bare W(110) slab, pentakis(dimethylamido)tantalum adsorbed on a full inhibitor layer of aniline (bound by aniline → C6H6N* + ½ H2; 2.7 per nm²), 1.48 nm² supercell, gas pressure 10 Pa
functional: transition-state theory on optB88-vdW//r2SCAN+rVV10
remark: not checked against measurements; with estimated vibrations
log10 of the equilibrium fractional coverage by the intact molecule at 250 °C, ignoring reactions: -4.9

a-MoO$_3$:OH (4.1 nm⁻², Mo native-oxide model) after MoO$_2$Br$_2$ chemisorption, O-H* + MoO$_2$Br$_2$ → O-MoO$_2$Br* + HBr, H2 adsorbed, 1.46 nm² supercell, gas pressure 10 Pa
functional: transition-state theory on optB88-vdW//r2SCAN+rVV10
remark: not checked against measurements; one patch of a glass that a learned potential made; the precursor's own reaction is doubtful
log10 of the equilibrium fractional coverage by the intact molecule at 250 °C, ignoring reactions: -6.8

bare Cu(110) slab, MoO2Cl2 adsorbed, 1.08 nm² supercell, gas pressure 10 Pa
functional: transition-state theory on r2SCAN+rVV10
remark: a structure isn't fully relaxed
log10 of the equilibrium fractional coverage by the intact molecule at 250 °C, ignoring reactions: 0.0

aminated m-HfO$_2$(001) with 3.8 bridging NH$_2$/nm² and 3.8 bridging OH/nm², MoO2Cl2 adsorbed on a full inhibitor layer of aniline (bound by aniline + NH2* → C6H6N* + NH3; 3.8 per nm²), less one molecule per cell,, 1.06 nm² supercell, gas pressure 10 Pa
functional: transition-state theory on optB88-vdW//r2SCAN+rVV10
remark: not checked against measurements; the slab has a lower form; with estimated vibrations
log10 of the equilibrium fractional coverage by the intact molecule at 400 °C, ignoring reactions: -4.2

clean TiN(100), dicarbonyl(methylcyclopentadienyl)(nitrosyl)molybdenum adsorbed on a full inhibitor layer of aniline (bound by aniline → C6H6N* + ½ H2; 4.5 per nm²), 1.78 nm² supercell, gas pressure 10 Pa
functional: transition-state theory on optB88-vdW//r2SCAN+rVV10
remark: not checked against measurements; its electronic state is in doubt; with estimated vibrations
log10 of the equilibrium fractional coverage by the intact molecule at 250 °C, ignoring reactions: -8.8

(2×1)-reconstructed Si$_{0.5}$Ge$_{0.5}$(100) with each dimer atom capped by one H, tetrakis(ethylmethylamido)hafnium adsorbed, 1.22 nm² supercell, gas pressure 10 Pa
functional: transition-state theory on HSE06-D3(BJ)//r2SCAN+rVV10
remark: not checked against measurements; crowded by its periodic images; one random arrangement of the alloy
log10 of the equilibrium fractional coverage by the intact molecule at 250 °C, ignoring reactions: -6.4

a-SiO$_2$ (4.1 OH/nm²), H2 adsorbed on a full inhibitor layer of (dimethylamino)dimethyl(octyl)silane (bound by SiMe2(nOct)(NMe2) + H* → SiC10H23* + C2H7N; 2.8 per nm²), 1.45 nm² supercell, gas pressure 10 Pa
functional: transition-state theory on r2SCAN+rVV10
remark: this method missed its lab check on layers' densities and losses; one patch of a glass that a learned potential made; the reference surface relaxed to a lower form; the slab has a lower form
log10 of the equilibrium fractional coverage by the intact molecule at 250 °C, ignoring reactions: -8.8

amorphous WO$_3$ with 4.1 × 10¹⁴ OH/cm² (model of W native oxide), tetrakis(dimethylamido)molybdenum adsorbed, 1.46 nm² supercell, gas pressure 10 Pa
functional: transition-state theory on optB88-vdW//r2SCAN+rVV10
remark: not checked against measurements; one patch of a glass that a learned potential made
log10 of the equilibrium fractional coverage by the intact molecule at 250 °C, ignoring reactions: 0.0